Computed values

Task: estimate the HISS+SOC result for NbV2C in Cmcm, orthorhombic.
Answer: cell volume per atom 12 Å3/atom

Task: estimate the GGA-PBEsol result for SnHg2ZnTe4 in P3m1, trigonal.
Answer: cell volume per atom 35 Å3/atom